{"compound": "Ru(0001) slab with an ordered (2×2) overlayer of O adatoms in threefold hcp positions (¼ monolayer)", "system": "surface Ru atom (bonded to 9 Ru, and to Si of the adsorbate; 1.2 Å below the adsorbate-free surface's top heavy atom) beside reacted Si(nPr)Cl3 (split into C3H7ClSi (on O and Ru) and 2 × Cl (on Ru)), surface coverage 0.99 nm⁻²", "method": "RPBE ΔSCF on r²SCAN+rVV10 geometries", "remark": "its lab check passed, but had no case like this; other products may be lower", "ruthenium 3d5/2 electron binding energy below the Fermi level after calibration against a single experimental peak [eV]": 279.68, "EB(Ru 3d5/2) − EB(substrate Ru 3d5/2) [eV]": -0.31}
{"compound": "clean (110) surface of RuAl", "system": "surface Ru atom (bonded to 6 Al and 4 Ru, and to Ti of the adsorbate; 0.1 Å below the adsorbate-free surface's top heavy atom) beside intact adsorbed TiBr4, surface coverage 1.00 nm⁻²", "method": "PBEsol ΔSCF on r²SCAN+rVV10 geometries", "remark": "its lab check passed, but had no case like this; partly dissociated, with a bond stretched by over 18%; its calibration, in a metal, may not carry over; at best metastable, as a reacted form is lower", "ruthenium 3d5/2 electron binding energy below the Fermi level after calibration against a single experimental peak [eV]": 279.15}